First-principles data

At the r2SCAN+U+rVV10 level, ordered VI$_{0.5}$Br$_{1.5}$ (C2/m) shows a m$_{h}$* along b of 3.3 mₑ, a m$_{h}$ at 2° to [001] of 5.1 mₑ and a hole effective mass at 2 degrees from the direction perpendicular to the bc plane of 41 mₑ.

According to r2SCAN+rVV10, C$_{22}$H$_{18}$N$_{4}$O$_{2}$S$_{2}$ (P-1) has a hole effective mass at 14° from [10−1] of 2.2 mₑ and a hole effective mass m$_{h}$* at 3° from [010] of 13 mₑ.

According to r2SCAN+rVV10, C4H18Cl3GdN6O8 (C2/c) has a m$_{h}$* along b of 11 mₑ and a hole effective mass at 7° from the a axis of 15 mₑ.

According to r2SCAN meta-GGA, Al$_{2}$C$_{2}$Ca (P-3m1) has an in-plane (ab) hole effective mass of 0.68 mₑ and an effective hole mass along the crystallographic c axis of 1.2 mₑ.

At the r2SCAN+rVV10 level, Ba$_{2}$In$_{5}$P$_{5}$ (Pnma) shows a hole effective mass along the a axis of 0.43 mₑ, a m$_{h}$* along b of 1.0 mₑ and an effective hole mass along the crystallographic c axis of 1.9 mₑ.

At the r2SCAN+rVV10 level, C$_{27}$H$_{27}$NO$_{4}$ (P1) shows a hole effective mass at 2° from [1−10] of 2.4 mₑ and a m$_{h}$ at 12° to [001] of 24 mₑ.

At the r2SCAN+rVV10 level, F$_{8}$O$_{2}$SrV$_{2}$ (C2/m) shows a m$_{h}$* along b of 6.6 mₑ, a hole effective mass at 16° from the a axis of 6.9 mₑ and an effective mass of holes at 16° to the ab-plane normal of 8.9 mₑ.

At the r2SCAN meta-GGA level, Na$_{3}$PuS$_{8}$Sc$_{3}$ (R-3m) shows an in-plane (ab) hole effective mass of 1.3 mₑ and an effective hole mass along the crystallographic c axis of 6.6 mₑ.

At the r2SCAN meta-GGA level, F$_{2}$OSeY$_{2}$ (P6$_{3}$/m) shows an in-plane (ab) hole effective mass of 19 mₑ and an effective hole mass along the crystallographic c axis of 0.43 mₑ.

According to r2SCAN+U+rVV10, Br$_{3}$KV (P6$_{3}$/mmc) has an in-plane (ab) hole effective mass of 6.9 mₑ and an effective hole mass along the crystallographic c axis of 4.7 mₑ.

At the r2SCAN+rVV10 level, gadolinium oxynitrate (Aem2) shows a m$_{h}$* along b of 1.6 mₑ, an effective hole mass along the crystallographic c axis of 4.2 mₑ and a hole effective mass along the a axis of 14 mₑ.

According to r2SCAN meta-GGA, KNaO$_{7}$P$_{2}$Zn (P2$_{1}$/c) has a m$_{h}$* along b of 4.4 mₑ and a m$_{h}$ at 19° to [001] of 45 mₑ.

At the r2SCAN+rVV10 level, RbNaAu2Se2 (Amm2) shows a hole effective mass along the a axis of 0.63 mₑ, a m$_{h}$* along b of 0.88 mₑ and an effective hole mass along the crystallographic c axis of 2.3 mₑ.

At the r2SCAN+rVV10 level, CsI$_{6}$KTc (P312) shows an in-plane (ab) hole effective mass of 40 mₑ and an effective hole mass along the crystallographic c axis of 17 mₑ.

At the r2SCAN+rVV10 level, PdS$_{3}$Sn (C2/m) shows an effective mass of holes at 13° to the ab-plane normal of 1.0 mₑ, a m$_{h}$* along b of 1.2 mₑ and a hole effective mass at 13° from the a axis of 1.6 mₑ.

According to r2SCAN+rVV10, Cl$_{2}$HK$_{3}$ (P-3m1) has an in-plane (ab) hole effective mass of 4.1 mₑ.

According to r2SCAN+rVV10, Cl$_{2}$RuTe$_{8}$ (C2/c) has a hole effective mass at 11° from the a axis of 0.32 mₑ, an effective mass of holes at 11° to the ab-plane normal of 0.82 mₑ and a m$_{h}$* along b of 3.3 mₑ.

At the r2SCAN+U+rVV10 level, I$_{4}$KLiMn (I-4) shows an in-plane (ab) hole effective mass of 17 mₑ and an effective hole mass along the crystallographic c axis of 10 mₑ.

According to r2SCAN meta-GGA, NaBaBO3 (C2/m) has a hole effective mass at 12° from the a axis of 3.3 mₑ, a m$_{h}$* along b of 4.8 mₑ and an effective mass of holes at 12° to the ab-plane normal of 24 mₑ.

At the r2SCAN meta-GGA level, LaSnF7 (P21/c) shows a m$_{h}$* along b of 7.0 mₑ.

According to r2SCAN meta-GGA, K$_{2}$Li$_{4}$PSb (Pmm2) has a hole effective mass along the a axis of 0.20 mₑ, a m$_{h}$* along b of 1.1 mₑ and an effective hole mass along the crystallographic c axis of 13 mₑ.

According to r2SCAN meta-GGA, Bi$_{15}$O$_{48}$Ti$_{12}$Y (P1) has a hole effective mass m$_{h}$* at 7° from [010] of 1.9 mₑ and a hole effective mass at 7° from the a axis of 5.2 mₑ.

According to r2SCAN+rVV10, ErIS (Pmmn) has a hole effective mass along the a axis of 0.62 mₑ, an effective hole mass along the crystallographic c axis of 0.82 mₑ and a m$_{h}$* along b of 1.2 mₑ.

At the r2SCAN meta-GGA level, O$_{26}$S$_{4}$Te$_{4}$Tm$_{4}$ (P-1) shows a hole effective mass m$_{h}$* normal to the (001) plane of 4.5 mₑ, a hole effective mass at 6° from the a axis of 7.2 mₑ and a m$_{h}$* (6° from b*) of 16 mₑ.

According to r2SCAN+U, U2O(PO4)2 (Cmce) has a hole effective mass along the a axis of 8.3 mₑ.

At the r2SCAN+rVV10 level, C$_{14}$H$_{18}$O$_{10}$S$_{2}$ (P-1) shows a hole effective mass at 17° from [01−1] of 3.7 mₑ, a hole effective mass at 13° from [011] of 5.6 mₑ and a hole effective mass at 10° from the a axis of 13 mₑ.

According to r2SCAN+rVV10, PdAs2F8 (C2/m) has a m$_{h}$* along b of 7.9 mₑ, an effective mass of holes at 12° to the ab-plane normal of 8.5 mₑ and a hole effective mass at 12° from the a axis of 27 mₑ.

At the r2SCAN+rVV10 level, Al$_{2}$Ca$_{2}$Se$_{5}$ (P-3m1) shows an in-plane (ab) hole effective mass of 0.72 mₑ.

At the r2SCAN meta-GGA level, Tl2CrTi2S6 (P-1) shows a m$_{h}$* (14° from b*) of 0.65 mₑ, a hole effective mass along the a axis of 11 mₑ and a hole effective mass m$_{h}$* normal to the (001) plane of 33 mₑ.

According to r2SCAN meta-GGA, O$_{15}$Ru$_{4}$Sr$_{5}$ (P-3c1) has an in-plane (ab) hole effective mass of 3.0 mₑ.

At the r2SCAN+rVV10 level, AgGdRaS$_{3}$ (C2/m) shows a m$_{h}$* along b of 0.43 mₑ, an effective hole mass along the crystallographic c axis of 0.77 mₑ and a hole effective mass perpendicular to the bc plane of 24 mₑ.

According to r2SCAN meta-GGA, N$_{5}$Pm$_{4}$Sm (I4) has an in-plane (ab) hole effective mass of 0.58 mₑ and an effective hole mass along the crystallographic c axis of 0.47 mₑ.